First-principles data

| Compound | Symmetry | System | Functional | Remark | Result | expt. |
|---|---|---|---|---|---|---|
| CuAlSeS | P-4 | - | DFT (PBEsol) | - | mh* (harmonic average over directions) 0.523 m_e | - |
| anosovite-type tritantalum pentanitride | - | +3% uniaxial strain along [001] | DFT (r2SCAN) | - | mh* (harmonic average over directions) 0.548 m_e; elastic strain energy 11.04 meV atom⁻¹; axial stress under uniaxial loading (tensile positive) 9.221 GPa | - |
| BaSrAl4Te4Se4 | C222 | - | DFT-LDA | - | mh* (harmonic average over directions) 0.595 m_e | - |
| C10H6Tl2F4N4 | C2/m | at 2 GPa | PBEsol+D3(BJ) | doubtful | mh* (harmonic average over directions) 2.157 m_e | - |
| BaCa3S4 | P4/mmm | - | DFT (PBEsol) | doubtful | mh* (harmonic average over directions) 0.625 m_e | - |
| orthorhombic perovskite barium metatitanate | - | +4.5% shear strain between [010] and [100] | DFT-LDA | doubtful | mh* (harmonic average over directions) 1.423 m_e | - |
| Ca3AlO4F | I4/mcm | - | DFT (r2SCAN) | - | mh* (harmonic average over directions) 1.836 m_e | - |
| α-stannous sulfide | - | - | LAK | - | mh* (harmonic average over directions) 0.602 m_e | hole mass 0.95 m_e (orthorhombic, density-of-states) |
| PbH4O2Br2 | C2/m | - | SG4 | - | mh* (harmonic average over directions) 1.505 m_e | - |
| B2PAs | I-42d | +1.6% uniaxial strain along [001], other dimensions held | DFT (PBEsol) | - | mh* (harmonic average over directions) 0.258 m_e; elastic strain energy 2.789 meV atom⁻¹; axial stress under uniaxial loading (tensile positive) 4.893 GPa | - |
| PbZrO3 (lead(II) zirconate) | R-3c | - | DFT (PBEsol) | - | mh* (harmonic average over directions) 0.689 m_e; median optical transition energy 5.924 eV | - |
| Li2Ba2AsBi | Ama2 | - | DFT (r2SCAN) | doubtful: the cell isn't fully relaxed | mh* (harmonic average over directions) 0.265 m_e; relative energy vs. P-6m2 ordering -2.035 meV atom⁻¹ | - |
| Mg6S5Se | C222 | - | DFT (PBEsol) | doubtful | mh* (harmonic average over directions) 0.652 m_e | - |
| GdY3Al4O12 (gadolinium yttrium aluminum oxide) | Pm | on the lattice of GdY3Sc4O12 | DFT (r2SCAN) | - | mh* (harmonic average over directions) 1.224 m_e; maximum local spin moment 6.949 Bohr magnetons | - |
| Zn2LaBiO6 | R-3 | +5.4% shear strain between [11-20] and [1-100] | DFT (r2SCAN) | doubtful | mh* (harmonic average over directions) 1.552 m_e | - |
| LiBSe2 | I-42d | -0.5% uniaxial strain along [001] | rSCAN | - | mh* (harmonic average over directions) 0.387 m_e; median optical transition energy 6.350 eV; elastic strain energy 0.053 meV atom⁻¹; axial stress under uniaxial loading (tensile positive) -0.179 GPa | - |
| Pb2KCuS2F2 | P-4m2 | on the lattice of Pb2AgCuS2F2 | DFT (PBEsol) | - | mh* (harmonic average over directions) 0.779 m_e | - |
| LiNbRhAl | F-43m | - | DFT (r2SCAN) | doubtful: the gap is so narrow that the bands may be inverted | mh* (harmonic average over directions) 0.258 m_e | - |
| C6H18Cl4P2Si | P2_1/c | at 0.5 GPa | r²SCAN+rVV10 | doubtful | mh* (harmonic average over directions) 3.681 m_e | - |
| CHCl3 (trichloromethane) | P6_3 | at 8 GPa | TASK | doubtful | mh* (harmonic average over directions) 2.646 m_e | - |
| Tl2PdF3Br | Amm2 | +2.25% shear strain between [001] and [100] | vdW-DF-cx | doubtful | mh* (harmonic average over directions) 2.233 m_e | - |
| Pb5HgS6 (lead mercury sulfide) | C2/m | -1.6% biaxial strain in the (001) plane | DFT (r2SCAN) | doubtful | mh* (harmonic average over directions) 0.244 m_e | - |
| Sb3AuO6 | P2/m | - | DFT (r2SCAN) | - | mh* (harmonic average over directions) 1.534 m_e | - |
| FeNb2S6 (iron niobium sulfide) | Cm | +1.6% uniaxial strain along [010], other dimensions held | r²SCAN+D3(BJ) | doubtful | mh* (harmonic average over directions) 2.212 m_e | - |